| formula | space group | case | theory | remark | result |
|---|---|---|---|---|---|
| polar orthorhombic (Pca21) Hf₀.₅Zr₀.₅O₂ | - | (011) film, equibiaxial strain -3%, one SQS realization (Hf₁₆Zr₁₆O₆₄), lowest unconstrained path found for polarization switching in 32 f.u. | r2SCAN+rVV10 | - | cell volume per cation at the saddle point 32.92 Å3; calculated energy gap (at the transition state) 4.27 eV |
| low-density amorphous InGaZnO₄ (5.53 g/cm³) | - | Zn atom (bonded to 5 O; 2.53 Å from the defect) at interstitial H (charge +1; as a hydroxyl; nearest metals Ga at 2.3 Å, Zn at 2.4 Å, Zn at 2.5 Å, Zn at 2.5 Å and Ga at 2.9 Å) | HSE06 on r2SCAN geometries | such values missed their lab check; a learned potential made the glass | ⁶⁷Zn quadrupole coupling constant (C_Q) -21.6 MHz |
| slab of Ge(111) whose top-layer atoms are each capped with one H | - | etch step (*Ge)GeH2(OH) → *GeH + GeH(OH)(g) (GeH(OH) leaving), 1.25 nm² supercell | transition-state theory on HSE06-D3(BJ)//r2SCAN+rVV10 with a ωB97M-V cluster correction | r2SCAN+rVV10 missed its lab check on barriers | log₁₀ k at 25 °C (barrier crossing, k in s⁻¹) -17.3; log₁₀ k at 250 °C (barrier crossing, k in s⁻¹) -3.8; log₁₀ k at 600 °C (barrier crossing, k in s⁻¹) 3.5 |
| SiGe cluster model Ge(SiH₃)₂(OH)-H undergoing Ge-H oxidation by aqueous HO₂⁻ | - | concerted oxidation with 3 additional explicit waters, etchant concentration 1 mol L⁻¹ | PBE0-D3(BJ)/SMD//B3LYP-D4 | this method missed its lab check; the change with temperature is unreliable; ωB97M-V's barriers for Ge and SiGe are far above those from measured etch rates | log10(k_Eyring/s⁻¹) per bond at 80 °C with 1 mol/L etchant -2.9 |
| a-In–Ga–Zn–O with cation ratio In:Ga:Zn = 5:1:3 | - | O atom (bonded to 2 In and 2 Ga; to 1 In and 2 Ga without the defect; 3.65 Å from the defect) at an O vacancy holding two H (charge +2; as one H on metal and a hydroxyl; the missing O was bonded to 2 In and 2 Zn; nearest metals In at 1.9 Å, Zn at 2.1 Å, Zn at 2.2 Å, In at 2.6 Å and Zn at 3.7 Å) | HSE06 on r2SCAN geometries | such values missed their lab check; a learned potential made the glass | C_Q (e²qQ/h) of ¹⁷O 4.62 MHz |
| the reaction Si3H8* + I* → SiH3SiH2SiH2* + HI* on Mo/Si-terminated tetragonal MoSi2(110) | - | - | optB88-vdW//rev-vdW-DF2 | not checked against measurements; an adsorbate has partly split; a bond is so stretched that an adsorbate may be little more than its pieces | reaction energy with each species adsorbed separately 1.14 eV |
| NbAl3 | I4/mmm | D022 structure, in compression along [001], other stresses relaxed | DFT-r2SCAN | - | strain energy at 0.8% compressive strain 0.9 meV per atom; strain energy at 2% compressive strain 5.6 meV per atom; strain energy at 4% compressive strain 23.0 meV per atom; strain energy at 6% compressive strain 52.9 meV per atom; strain energy at 8% compressive strain 95.6 meV per atom; strain energy at 10% compressive strain 150.9 meV per atom |
| cubic TiSrO₃ | - | gallium dopant on a titanium site | DFT-HSE06 | the host's gap is unsure; set by a bond between the host's own atoms, which hardly bind the guest; not checked against measurements | trap level E_t − E_v (+/−) 0.60 eV; trap depth E_c − E_t (+/−) 2.74 eV |